## Si (Fd-3m), recoiling Si atom, bonded to 4 Si, 144-atom cell at 0 K, kicked along [-0.17 -0.23 1], 39° from pointing at a bonded neighbour, on a line that passes 1.5 Å from the Si atom 1.8 Å ahead
r²SCAN molecular dynamics results
greatest kinetic energy of any other atom (after a recoil of 6.91 eV): 1.9 eV
greatest kinetic energy of any other atom (after a recoil of 9.95 eV): 2.3 eV
greatest kinetic energy of any other atom (after a recoil of 11.9 eV): 2.5 eV
greatest kinetic energy of any other atom (after a recoil of 14.3 eV): 2.8 eV
greatest kinetic energy of any other atom (after a recoil of 17.2 eV): 3.1 eV
greatest kinetic energy of any other atom (after a recoil of 18.8 eV): 3.3 eV

## hexagonal AlN (#186), primary N recoil, wurtzite lattice, 4 Al nearest neighbours, simulation cell of 192 atoms at 0 K, initial velocity at roughly 3° to [10-10] and 59° to the direction towards a bonded neighbour, along a line passing 0.5 Å from the Al atom 3.6 Å in front
r²SCAN molecular dynamics results
greatest kinetic energy of any other atom (after a recoil of 11.9 eV): 1.1 eV
greatest kinetic energy of any other atom (after a recoil of 14.3 eV): 2.0 eV
greatest kinetic energy of any other atom (after a recoil of 15.7 eV): 0.8 eV
greatest kinetic energy of any other atom (after a recoil of 17.2 eV): 1.3 eV

## MgO (Fm-3m), recoiling O atom, bonded to 6 Mg, 184-atom cell at 0 K, kicked along [-0.38 0.53 1], 33° from pointing at a bonded neighbour, on a line that passes 1.1 Å from the Mg atom 1.8 Å ahead
r²SCAN molecular dynamics results
greatest kinetic energy of any other atom (after a recoil of 35.7 eV): 9.5 eV

## Al2O3, primary Al recoil, corundum, PKA CN = 6 (O), N = 190 atoms, T = 0 K, impulse ~3° off [11-20] and 29° off a PKA→ligand vector, impact parameter b = 0.2 Å for the Al atom 4.8 Å ahead
r²SCAN molecular dynamics results
greatest kinetic energy of any other atom (after a recoil of 11.9 eV): 2.9 eV
greatest kinetic energy of any other atom (after a recoil of 17.2 eV): 4.3 eV
greatest kinetic energy of any other atom (after a recoil of 20.6 eV): 5.2 eV
greatest kinetic energy of any other atom (after a recoil of 24.8 eV): 6.1 eV
greatest kinetic energy of any other atom (after a recoil of 29.7 eV): 7.3 eV
greatest kinetic energy of any other atom (after a recoil of 35.7 eV): 8.6 eV